DFT results

| Compound | Symmetry | Functional | Shortest Pu–Cl bond length [Å] | Shortest K–Cl bond length [Å] | Shortest Cs–Cl bond length [Å] |
|---|---|---|---|---|---|
| Cs2KPuCl6 | #14 | r2SCAN+rVV10 | 2.71 | 3.01 | 3.46 |